First-principles data

Calculations on Ce on the Zn site in zincite (ZnO) (direction-averaged, defect charge +2, carrier-phonon scattering not included) with r2SCAN + T-matrix and Boltzmann transport (remark: this method missed its lab check on dopants that give free carriers; the defect's scattering is probably a little low) yield a phononic thermal conductivity at 300 K with 1 × 10¹⁷ defects per cubic centimeter of 47.9 W/(m·K), a κ_ph (T = 300 K, n_def = 1 × 10¹⁸ cm⁻³) of 46.7 W/(m·K), a lattice thermal conductivity κ_l (300 K, 1e19 defects/cm³) of 39.7 W/(m·K), a phononic thermal conductivity at 300 K with 1 × 10²⁰ defects per cubic centimeter of 22.4 W/(m·K) and a lattice thermal conductivity (LTC) with 1 × 10^21 defects/cm^3 at T = 300 K of 7.28 W/(m·K).
Calculations on an ordered monolayer of the phosphonic acid C12H11O3P (R-PO(OH)2 → RPO3H* + ½ H2, R = biphenyl-4-yl) on bare Ir(111) (4.49 molecules per nm², 2 per cell) with optB88-vdW on rev-vdW-DF2 geometries (remark: not checked against measurements; noisy by about 0.05 eV) yield a work function of the bare surface of 5.77 eV.
Calculations on an O atom (bonded to 1 In, 1 Ga and 1 Zn; to 2 In, 1 Ga and 1 Zn without the defect; 3.01 Å from the defect) at an O vacancy (charge +2; the missing O was bonded to 3 In; nearest metals In at 2.5 Å, In at 2.6 Å, In at 3.0 Å, Zn at 3.2 Å and Zn at 3.4 Å) in amorphous In-Ga-Zn oxide (In:Ga:Zn = 3:1:2) with r2SCAN meta-GGA (remark: not checked against measurements; a learned potential made the glass; without the cell's charged background, about 0.2 eV higher per unit of positive charge; with the core hole its sign may differ) yield an initial-state contribution to the O 1s binding energy shift from the average over O atoms in the defect-free film of -0.48 eV and a defect-induced initial-state shift in the O 1s binding energy of the same atom of -0.29 eV.
Calculations on an In atom (bonded to 6 O at 2.14 to 2.44 Å) in a-In–Ga–Zn–O with cation ratio In:Ga:Zn = 1:4:1 (melt-quench model no. 3, without defects) with HSE06 on r2SCAN geometries (remark: such values missed their lab check, which had only other elements; a learned potential made the glass) yield a quadrupole coupling constant C_Q of ¹¹⁵In of 166 MHz.